We ran DFT-r2SCAN on NdCr2Si2 [I4/mmm] and found that its mean Bader charge (Nd) is 1.48 e, its mean Bader charge (Cr) is 0.46 e and its mean Bader charge (Si) is -1.20 e.
We ran DFT-r2SCAN on ScMg2In4 [Cmmm] and found that its interband ε2 (0.5 eV) is 72, its interband ε2 (0.75 eV) is 54, its interband ε2 (1 eV) is 48, its interband ε2 (1.25 eV) is 43, its interband ε2 (1.5 eV) is 34 and its interband ε2 (2 eV) is 21.
We ran DFT-r2SCAN on Ti4InAlC2 [P-6m2] and found that its interband ε2 (0.5 eV) is 24, its interband ε2 (0.75 eV) is 30, its interband ε2 (1 eV) is 24, its interband ε2 (1.25 eV) is 21, its interband ε2 (1.5 eV) is 19 and its interband ε2 (2 eV) is 20.
When Zr3NiCu2 [Cmmm] is calculated with DFT-r2SCAN, the field gradient Vzz (Ni) is -1.78 ×10²¹ V/m², the field gradient's asymmetry (Ni) is 0.43, the quadrupole coupling size (Ni) is 6.97 MHz, the highest NQR line (Ni) is 3.59 MHz, the field gradient Vzz (Cu) is -0.27 ×10²¹ V/m² and the field gradient's asymmetry (Cu) is 0.20.
We ran DFT-r2SCAN on tetragonal U5Re3C8 [P4/mbm] and found that its states at the Fermi level per eV per atom of its element (U 6d) is 0.17, its states at the Fermi level per eV per atom of its element (U 5f) is 1.31, its states at the Fermi level per eV per atom of its element (Re 5d) is 0.42 and its states at the Fermi level per eV per atom of its element (C 2p) is 0.089.
When hexagonal Tl5Mn3Cl12 [P-62m] is calculated with r2SCAN+U+rVV10, the magnetic moment is 0.71 μB per atom.
We ran DFT-r2SCAN on HgZnO2 [Pna21] and found that its formation energy is -0.93 eV per atom.
When triclinic C13H11NNiO6 [P-1] is calculated with r2SCAN+rVV10, the electron effective mass is 13.00 electron masses.
When rhombohedral CuRhF6 [R-3] is calculated with DFT-r2SCAN, the electron density of states mass is 8.4 m_e, the effective density of conduction states at 300 K is 6.1e+20 per cm³, the distance to the next conduction band of its spin is 0.00 eV, the distance to the conduction bottom of the other spin is 2.10 eV, the hole mass is 2.1 m_e and the hole density of states mass is 5.3 m_e.
When rhombohedral Sc4MgZn3 [R-3m] is calculated with DFT-r2SCAN, the elastic constant (C11) is 147 GPa, the elastic constant (C12) is 44.7 GPa, the elastic constant (C13) is 26.1 GPa, the elastic constant (C33) is 165 GPa, the elastic constant (C44) is 35.6 GPa and the elastic constant (C14) is -17.1 GPa.
We ran DFT-r2SCAN on tetragonal La2YCoSn [P4/mmm] and found that its magnetic moment is 0.00 μB per atom.
We ran DFT-r2SCAN on orthorhombic Lu2Ni2Al [Immm] and found that its permittivity at 633 nm (ε1) is -3.3 and its permittivity at 633 nm (ε2) is 17.